Hydrogen at an interstitial site paired with strontium replacing hafnium in monoclinic HfO₂ (charge 0, spin 1/2, about C1 symmetry, nucleus: O with 1 O at 2.08 Å and 4 Hf at 2.18 to 2.44 Å, 2.08 Å from the atom with the most spin) was studied in DFT-HSE06 (remark: this charge is never the stable one), where its net p-electron spin within the atom's projector augmented-wave sphere equals 0.351 electrons.

Within DFT-HSE06, an oxygen interstitial paired with hafnium replacing silicon in low quartz (SiO₂) (charge +2, spin 1, about C1 symmetry, nucleus: O with 2 Si at 1.57 to 1.64 Å, 3.14 Å from the atom with the most spin) is found to have a net p-electron spin within the atom's projector augmented-wave sphere of 0.007 electrons.

Within DFT-HSE06, Cl on O's site next to La on Zr's site in monoclinic ZrO2 (space group P21/c) (charge +1, spin 1/2, on the O site with 3 Zr at a mean 2.09 Å, about C1 symmetry, nucleus: O with 4 Zr at 2.17 to 2.28 Å, 2.8 Å from the atom with the most spin) (remark: this charge is never the stable one) is found to have a net p-electron spin within the atom's projector augmented-wave sphere of 0.020 electrons.

Lanthanum replacing aluminum paired with gallium replacing aluminum in alpha-Al₂O₃ (space group R-3c) (charge +2, spin 1, about C1 symmetry, nucleus: O with 2 Al at 1.89 to 1.94 Å, 1 Ga at 1.94 Å, 1 O at 2.17 Å and 1 La at 2.23 Å, 2.17 Å from the atom with the most spin) was studied in DFT-HSE06, where its net p-electron spin within the atom's projector augmented-wave sphere equals 0.244 electrons.

Within DFT-HSE06, Ge on Al's site next to Ge on Al's site in wurtzite AlN (space group P63mc) (charge -1, spin 1/2, about Cs symmetry, nucleus: N with 3 Al at 1.87 to 1.91 Å and 1 Ge at 2.01 Å, 2.01 Å from the atom with the most spin, mean of 2 alike) (remark: this charge is never the stable one) is found to have a net p-electron spin within the atom's projector augmented-wave sphere of 0.061 electrons.

Within DFT-HSE06, Mn on Ga's site in β-Ga2O3 (space group C2/m) (charge -1, spin 5/2, on the Ga site with 6 O at a mean 2.00 Å, about Cs symmetry, nucleus: O with 2 Ga at 1.80 Å and 1 Mn at 2.06 Å, 2.06 Å from the atom with the most spin) is found to have a net p-electron spin within the atom's projector augmented-wave sphere of 0.019 electrons.

Iron replacing germanium in rutile GeO₂ (charge -1, spin 5/2, about D2h symmetry, nucleus: O with 2 Ge at 1.83 Å and 1 Fe at 1.99 Å, 1.99 Å from the atom with the most spin, mean of 2 alike) was studied in DFT-HSE06, where its net p-electron spin within the atom's projector augmented-wave sphere equals 0.062 electrons.

Hafnium replacing yttrium paired with calcium replacing yttrium in C-type Y₂O₃ (charge +1, spin 1/2, on the Y site with 6 O at a mean 2.28 Å and the Y site with 6 O at a mean 2.28 Å, about C1 symmetry, nucleus: O with 3 Y at 2.24 to 2.29 Å and 1 Ca at 2.35 Å, 2.95 Å from the atom with the most spin) was studied in DFT-HSE06, where its net p-electron spin within the atom's projector augmented-wave sphere equals 0.023 electrons.